Simulation summary

crystal; symmetry; system; method; remark; total magnetization of the cell [μB]; largest atomic spin magnetic moment [μB]
antiperovskite trisodium oxybromide; -; bromine-site sulfur (S_Br), 25% S doping; PBEsol; -; 1; 0.283
ordered In2.5Ga0.5N2As; P31m; arsenic-site silicon (Si_As), 1 of 6 replaced; PBEsol+D3; doubtful; 0.246; 0.066
InAl5N6; P3m1; nitrogen-site carbon (C_N) (site 4 of 6), 5.56% C doping; PBEsol; -; 1.001; 0.249
2H-tungsten telluride; P63/mmc; neutral tungsten-on-tellurium antisite defect (W_Te), biaxial ε∥ = +2.4% on (0001), 24 atoms/cell; rev-vdW-DF2; doubtful; 0.152; 0.029
cubic boron arsenide; -; arsenic-site tin (Sn_As), 1 of 27 replaced; mBJ; doubtful: the moment doesn't fit the electron count, so bands are partly filled on this k-mesh; 0.738; 0.130
ordered Si0.5Ge0.25Sn0.25; Pmm2; silicon-site vanadium (next to 2 Si and 2 Sn), doped at 1 in 16, biaxially strained by -2.4% in the (001) plane (tetragonal {001}); LDA; doubtful: the moment doesn't fit the electron count, so bands are partly filled on this k-mesh; 1.747; 1.775
ordered Ga0.75Al0.25As; P-4m2; gallium-site mercury (Hg_Ga) (site 2 of 2), biaxial ε∥ = +1% on (001), doping level 1/12; AM05; doubtful; 0.000; 0.000
magnesia; I4/mmm; oxygen-site phosphorus (P_O), biaxial ε∥ = +0.8% on (001), doping level 1/27; PBE; -; 1; 0.314
GeSi2N4; Pm; nitrogen-site carbon (C_N) (site 2 of 8), 12.5% C doping; r2SCAN; doubtful; 0.111; 0.053
ordered In0.2Ga0.6Al0.2P; R3m; neutral gallium vacancy (V_Ga) (site 1 of 3), cell size N_atoms = 40; r2SCAN+D3(BJ)-ATM; doubtful: the moment doesn't fit the electron count, so bands are partly filled on this k-mesh; 1.194; 0.337
ordered Mg0.25Cd0.25Zn0.5O; Amm2; zinc-site iron (Fe_Zn), 25% Fe doping; mBJ; -; 4; 3.621
Sc3YAl2N6; C2; Cd substituting for Al (6-fold site), 1 in 6; PBE; doubtful: the moment doesn't fit the electron count, so bands are partly filled on this k-mesh; 0.777; 0.121